Calculated properties

Formula & Space group & Functional & Remark & E_f [eV atom⁻¹] \\
\hline
NbRuSi & P-62m & mBEEF & doubtful: it includes the strain energy of another functional's geometry & -0.66 \\